Simulation summary

Compound	Symmetry	System	Method	Remark	Result	measured
Hf3Ge2(100) surface	P4/mbm	d_slab = 10.7 Å	DFT-PBEsol	-	density of states within about 0.2 eV of the Fermi level 0.867 states/eV per atom	-
trigonal tellurium(0001) surface	-	d_slab = 9.9 Å	DFT (LDA)	-	work function 4.60 eV	Te (hexagonal, P3121): work function = 4.95 eV
CoIr2Si6	Immm	-	r2SCAN+rVV10	-	energy of formation -0.48 eV per atom	-
Sc2Ge2S5	P-3m1	Cl_S center (next to 3 Ge and 3 Sc), substituted fraction x = 1/20	DFT (LDA)	doubtful: the moment doesn't fit the electron count, so bands are partly filled on this k-mesh	net spin moment of the cell 0.551 μB; largest spin moment on one atom 0.094 μB	-
Li2GaAlO4	C2221	-	DFT-r2SCAN	-	theoretical widest gap near the Fermi level 4.460 eV; theoretical gap between filled and empty levels 4.460 eV	-
MoGeSi(110) surface	C2/m	d_slab = 9.0 Å	DFT-PBEsol	-	density of states within about 0.2 eV of the Fermi level 0.532 states/eV per atom	-
VReB4	P-6m2	-	DFT-PBEsol	without LO-TO splitting	top optical phonon 781 cm⁻¹	-
Hf2ZrTiO8	Cmmm	neutral V_O center (next to 2 Hf and 1 Zr), 24-atom supercell	LDA+U	-	theoretical widest gap near the Fermi level 2.155 eV; theoretical gap between filled and empty levels 0.320 eV	-
hcp metallic silver(0001) surface	P6_3/mmc	d_slab = 4.7 Å	SCC-DFTB (tight binding)	-	surface energy 1.02 J/m²	Ag (Fm-3m): mean surface energy = 1.14 J/m² (crystal-vapor)
ordered Mg0.5Zn0.5O(010) surface	Cmmm	d_slab = 15.4 Å	DFT-PBE	-	work function 5.16 eV	-
HfPtSi	Pnma	neutral Hf interstitial, 24-atom cell, from the pure elements	PET-OMat-S (machine-learned potential)	-	defect formation energy 7.87 eV	-
titanium trisulphide	P2_1/m	sheet, 3L	DFT-HSE06	doubtful: the run may have ended in a false, metastable or unconverged electronic or spin state	ionization potential 5.86 eV	-
CsTl3Pb4Br12	Pm	-	DFT-PBE	-	density 5.512 g/cm³; mean distance to the nearest neighbour 3.080 Å; lattice constant a 10.22 Å; lattice constant b 4.557 Å; lattice constant c 16.39 Å; β of the conventional cell 90.87 °	-
Sr2TiNbO6	I4/m	-	DFT-PBEsol	-	volume 12.3 Å³ per atom	-
Nb	-	(111) film, about 8 Å thick, with Mo for the outermost Nb	DFT-PBEsol	-	density of states within about 0.2 eV of the Fermi level 1.004 states/eV per atom	-
Au2AgSn(11-20) surface	P-6m2	d_slab = 4.2 Å	optB88-vdW	doubtful: it includes the strain energy of another functional's geometry	surface energy 0.76 J/m²	-
Al2NP	R-3m	Se_P center, substituted fraction x = 1/7	SCAN	-	density of states within about 0.4 eV of the Fermi level 0.166 states/eV per atom	-
SnSiTe	P4/nmm	-	optB86b-vdW	-	density of states within about 0.4 eV of the Fermi level 0.413 states/eV per atom	-
ScCo2Si2	I4/mmm	(100) surface, 7.5 Å film	DFT-PBE	-	density of states within about 0.2 eV of the Fermi level 0.681 states/eV per atom	-
Sn3GeSi2N8	Pm	-	DFT (LDA)	-	volume 13.1 Å³ per atom	-
hexagonal tungsten monocarbide	-	neutral V_C center, 36-atom supercell	DFT-PBEsol	-	mean outward shift of the defect site's first shell of neighbours 0.017 Å; largest shift of a host atom 0.026 Å	-
R8 Ge	R-3	-	DFT-r2SCAN	-	density of states within about 0.4 eV of the Fermi level 0.115 states/eV per atom	-
InGaPSb(11-20) surface	R3m	d_slab = 4.3 Å	DFT-PBE	-	surface energy 0.22 J/m²	-
zinc-blende GaP	F-43m	S substituting for P, 1 in 16	WC	doubtful: it includes the strain energy of another functional's geometry	substitution energy 0.58 eV	-
TaNbN2	Pmm2	-	DFT (LDA)	-	bulk modulus 367 GPa	-
WRh3	P6_3/mmc	neutral V_W center, in-plane strain: +1% biaxial, plane: (0001), cell size: 24 atoms, μ_Rh at the Rh-rich limit	PW91	doubtful: it includes the strain energy of another functional's geometry	defect formation energy 1.77 eV	-
Zn2Ga3AlO8	R-3m	-	HSE06@PBE	-	theoretical widest gap near the Fermi level 4.684 eV; theoretical gap between filled and empty levels 4.684 eV	-
VMoN2	P-3m1	-	DFT (LDA)	-	density of states within about 0.2 eV of the Fermi level 0.453 states/eV per atom; mean Fermi velocity 5.104 10⁵ m/s	-
layered perovskite Sr2MoO4	-	-	DFT-PBE	-	volume 14.3 Å³ per atom	-
Cu3Se2	P-421m	(100) surface, 9.4 Å film	DFT-PBEsol	-	work function 5.52 eV	-
wolframite indium orthotantalate(001) surface	-	d_slab = 10.3 Å	BLYP	doubtful: it includes the strain energy of another functional's geometry	surface energy 1.11 J/m²	-
MgSiN2	-	(110) film, about 10 Å thick (on the ordered crystal's own axes), with Hg for the outermost Mg	DFT-r2SCAN	-	ionization potential 5.79 eV	-